Computed values

r2SCAN meta-GGA predicts that the (100) surface of Mn2NiAl (F-43m) has a surface energy of 1.92 J/m².
r2SCAN meta-GGA predicts that the (010) surface plane of B1 C15 Ga15 N1 V48 (#1) has a surface energy of 2.50 J/m².
r2SCAN meta-GGA gives the (210) surface plane of C11 Sc9 Ta2 Ti2 (#2) a surface energy of 1.50 J/m².
r2SCAN meta-GGA predicts that the (100) surface plane of Ag2 K1 S4 V1 (#121) has a surface energy of 0.22 J/m².
r2SCAN+U predicts that the (112̄0) surface plane of Be4 Co1 Cu1 O6 (#194) (spin-restricted) has a surface energy of 1.68 J/m².
r2SCAN meta-GGA gives the (001) surface plane of As1 Eu1 F1 Rh1 (#129) a surface energy of 1.01 J/m².
r2SCAN meta-GGA gives the (010) surface plane of Fe7 Mn2 Si3 (#11) a surface energy of 1.94 J/m².
r2SCAN meta-GGA gives the (100) surface of Zr3MoSi4O16 (Pmm2) a surface energy of 1.00 J/m².
DFT (PBEsol) predicts that the (0001) surface of Zr3Pt10Au2 (P3m1) has a surface energy of 1.07 J/m².
r2SCAN+rVV10 predicts that the (010) surface plane of Br1 Fe1 N70 W4 (#1) (remark: perhaps lowered by a distortion) has a surface energy of 0.17 J/m².
r2SCAN+U+rVV10 gives the (1̄21) surface plane of metavanadic acid (#2) (remark: perhaps lowered by a distortion) a surface energy of 0.49 J/m².
r2SCAN meta-GGA gives the (310) surface plane of As1 Mo3 (#223) a surface energy of 1.76 J/m².
r2SCAN meta-GGA gives the (107) surface plane of Ag6 As5 Ba2 (#139) a surface energy of 0.50 J/m².
r2SCAN meta-GGA gives the (112̄4) surface plane of quartz-type boron phosphate a surface energy of 1.04 J/m².
r2SCAN meta-GGA predicts that the (101) surface of ZrAl2Ge (I4/mmm) has a surface energy of 1.28 J/m².
r2SCAN meta-GGA predicts that the (101̄1) surface plane of Ag1 Pb3 Sc5 (#193) has a surface energy of 1.06 J/m².
r2SCAN meta-GGA predicts that the (102) surface of La2RuPtAl2 (Pmc21) has a surface energy of 1.06 J/m².
r2SCAN+rVV10 gives the (021) surface plane of ordered Sr₀.₅Ca₀.₅I₂ (#13) a surface energy of 0.29 J/m².
r2SCAN+U gives the (110) surface plane of manganese(II) arsenate (#212) (remark: may be polar) a surface energy of 0.77 J/m².
r2SCAN meta-GGA gives the (101) surface of MoO(SO4) (P4/n) a surface energy of 0.58 J/m².
r2SCAN meta-GGA predicts that the (332) surface plane of Cu1 Hf3 In1 Pt3 Sn2 (#44) has a surface energy of 1.86 J/m².
r2SCAN+rVV10 predicts that the (101) surface plane of K4 Se4 Sn1 (#114) has a surface energy of 0.27 J/m².
r2SCAN meta-GGA predicts that the (310) surface plane of Bi5 La3 O12 (#217) has a surface energy of 0.80 J/m².
r2SCAN meta-GGA gives the (01-18) surface of Ni3Ga4 (R-3m) (no spin) a surface energy of 1.24 J/m².